Computed values

Q: What does binary-encounter-Bethe (BEB) theory on G0W0 levels//ωB97X-D3(BJ) give for gaseous RhCp(CO) (name: carbonyl(cyclopentadienyl)rhodium) (remark: not checked against measurements; a ground state's spin is unsure)?
A: The peak total electron-impact ionization cross section is 22.5 Å² and the electron energy at the peak of the ionization cross section is 75 eV.

Q: What does binary-encounter-Bethe (BEB) theory on G0W0 levels//ωB97X-D3(BJ) give for gaseous Al(OMe)3 (name: trimethoxoaluminium) (remark: this method missed its lab check)?
A: The peak total electron-impact ionization cross section is 17.0 Å².

Q: What does binary-encounter-Bethe (BEB) theory on Hartree-Fock orbitals with an ωB97M-V threshold give for gaseous SiCl2(NiPr2) (name: dichloro(diisopropylamido)silicon) (remark: this method missed its lab check)?
A: The peak total electron-impact ionization cross section is 26.1 Å².

Task: estimate the binary-encounter-Bethe (BEB) theory on G0W0 levels//ωB97X-D3(BJ) result for gaseous PtBr(CO) (name: bromo(carbonyl)platinum) (remark: not checked against measurements).
Answer: peak total electron-impact ionization cross section 13.8 Å² and electron energy at the peak of the ionization cross section 72 eV

Task: estimate the binary-encounter-Bethe (BEB) theory on Hartree-Fock orbitals with an ωB97M-V threshold result for gaseous SiMe(NCO) (name: (isocyanato)(methyl)silicon) (remark: this method missed its lab check).
Answer: peak total electron-impact ionization cross section 10.1 Å²

Q: What does binary-encounter-Bethe (BEB) theory on G0W0 levels//ωB97X-D3(BJ) give for gaseous LaHCl2 (name: dichlorohydridolanthanum) (remark: not checked against measurements)?
A: The peak total electron-impact ionization cross section is 13.6 Å² and the electron energy at the peak of the ionization cross section is 64 eV.

Task: estimate the binary-encounter-Bethe (BEB) theory on G0W0 levels//ωB97X-D3(BJ) result for gaseous FeF3 (name: iron trifluoride) (remark: not checked against measurements).
Answer: peak total electron-impact ionization cross section 6.81 Å² and electron energy at the peak of the ionization cross section 122 eV

Q: What does binary-encounter-Bethe (BEB) theory on Hartree-Fock orbitals with an ωB97M-V threshold give for gaseous BF3(SMe2) (name: (dimethyl sulfide)trifluoroboron) (remark: this method missed its lab check)?
A: The peak total electron-impact ionization cross section is 12.3 Å².

Task: estimate the binary-encounter-Bethe (BEB) theory on G0W0 levels//ωB97X-D3(BJ) result for gaseous CrO2(OH)(OiPr) (name: hydroxo(isopropoxo)dioxochromium) (remark: not checked against measurements).
Answer: peak total electron-impact ionization cross section 18.3 Å² and electron energy at the peak of the ionization cross section 89 eV

Q: What does binary-encounter-Bethe (BEB) theory on G0W0 levels//ωB97X-D3(BJ) give for gaseous Ta(NtBu)(NMe2)2 (name: (tert-butylimido)bis(dimethylamido)tantalum) (remark: not checked against measurements)?
A: The peak total electron-impact ionization cross section is 38.2 Å² and the electron energy at the peak of the ionization cross section is 70 eV.

Q: What does binary-encounter-Bethe (BEB) theory on Hartree-Fock orbitals with an ωB97M-V threshold give for gaseous InHF2 (name: difluorohydridoindium) (remark: this method missed its lab check)?
A: The peak total electron-impact ionization cross section is 5.87 Å².

Task: estimate the binary-encounter-Bethe (BEB) theory on G0W0 levels//ωB97X-D3(BJ) result for gaseous GeF2 (name: difluorogermylene) (remark: this method missed its lab check).
Answer: peak total electron-impact ionization cross section 5.33 Å²

Q: What does binary-encounter-Bethe (BEB) theory on G0W0 levels//ωB97X-D3(BJ) give for gaseous MoCl2(NMe2) (name: dichloro(dimethylamido)molybdenum) (remark: not checked against measurements)?
A: The peak total electron-impact ionization cross section is 21.0 Å² and the electron energy at the peak of the ionization cross section is 70 eV.

Task: estimate the binary-encounter-Bethe (BEB) theory on Hartree-Fock orbitals with an ωB97M-V threshold result for gaseous As(OH) (name: hydroxoarsenic) (remark: this method missed its lab check).
Answer: peak total electron-impact ionization cross section 5.56 Å²

Q: What does binary-encounter-Bethe (BEB) theory on Hartree-Fock orbitals with an ωB97M-V threshold give for gaseous Mg(thd) (name: (2,2,6,6-tetramethyl-3,5-heptanedionato)magnesium) (remark: this method missed its lab check)?
A: The peak total electron-impact ionization cross section is 31.1 Å².

Task: estimate the binary-encounter-Bethe (BEB) theory on G0W0 levels//ωB97X-D3(BJ) result for gaseous Hf(MeCp)2Me(OMe) (name: methoxo(methyl)bis(methylcyclopentadienyl)hafnium) (remark: not checked against measurements).
Answer: peak total electron-impact ionization cross section 43.8 Å² and electron energy at the peak of the ionization cross section 72 eV